Simulation summary

- V_Si near the SiO2/Si(001) interface, model 3, 0.6 Å inside Si, measured from interface 2, 2 O + 2 Si bonded: TASK (remark: one site in one model; one charge is only metastable; includes a wider rearrangement of the stack; not converged with the cell's size; the same calculation in HSE06 missed its lab check) ε(+2/+1) − E_VBM, Si -1.88 eV, ε(+1/0) − E_VBM, Si -0.08 eV, ε(0/-1) − E_VBM, Si 1.52 eV, ε(0/-2) − E_VBM, Si 1.20 eV